{"compound": "ZrGe2N4", "space_group": "#160", "system": "Sn substitutional on Ge (3-fold site), 1/8 substitution", "method": "HSE06 hybrid DFT", "calculated widest gap near the Fermi level [eV]": 2.102, "calculated gap between filled and empty levels [eV]": 2.102}
{"compound": "NbWTi2C4", "space_group": "#166", "system": "neutral W antisite on the Nb site, calculated in a cell of 32 atoms", "method": "GGA-PBEsol", "density of states within about 0.4 eV of the Fermi level [states/eV per atom]": 0.342}
{"compound": "Hf3TaAl2C2", "space_group": "#156", "system": "Sc substitutional on Hf (site 2 of 3), 1/12 substitution", "method": "HSE06 hybrid DFT", "density of states within about 0.4 eV of the Fermi level [states/eV per atom]": 0.276}
{"compound": "(1 1 0) CaY2Se4 surface", "space_group": "#74", "system": "14.5 Å thin film", "method": "DFT-LDA", "electron affinity [eV]": 4.09}